DFT results

Calculations on S on P's site at the Ga core of the Lomer edge dislocation in GaP [F-43m] (Burgers vector 1/2⟨110⟩, line along ⟨110⟩, glide plane (001), core structure: 5/7 ring, one defect per 15.4 Å of line) with dielectric-dependent r2SCAN hybrid on r2SCAN geometries (remark: the same calculation in r2SCAN missed its lab check in Si; includes the potential of a charged line, which depends on the cell; the crystal between the cell's cores is strongly sheared) yield a binding energy to the dislocation (positive if they attract, charge +1) of 1.01 eV.
Calculations on Al on Zr's site next to La on Zr's site in monoclinic ZrO2 [P21/c] (charge -1, spin 1/2, about C1 symmetry, nucleus: O with 3 Zr at 2.05 to 2.14 Å, 4.8 Å from the atom with the most spin) with DD-PBE0 on HSE06 geometries (remark: this charge is never the stable one) yield an isotropic ¹⁷O hyperfine coupling a of -4.15 MHz, an axial ¹⁷O hyperfine coupling b (A∥ = a + 2b) of -3.07 MHz, a quadrupole coupling eQVzz/h of ¹⁷O of -0.53 MHz and a net spin on the atom (in its Voronoi cell) of 0.017 electrons.
Calculations on polar orthorhombic (Pca21) Hf0.5Zr0.5O2 with Lu on 6.25% of the cation sites and compensating vacancies on 1.56% of the O sites ((001) film at 0% biaxial strain, one quasi-random Hf15Zr15Lu2O63 cell, uniform polarization reversal with oxygen crossing the cation planes, through Pbcm) with DFT (LDA) (remark: not checked against measurements) yield a switching barrier of 154.0 meV per formula unit, an energy of the reversed state relative to the start, with the dopants left in place of 2.6 meV per formula unit and a spontaneous polarization (half the charge switched along c) of 66.4 μC/cm².
Calculations on nitrogen loss from adsorbed HfNF₃ (HfNF₃* → HfF₃* + N*) on the Hf/N-terminated HfN(100) slab with rev-vdW-DF2 (remark: this method missed its lab check; the saddle has no imaginary mode on a rigid slab) yield an activation barrier from the adsorbed reactant of 3.15 eV.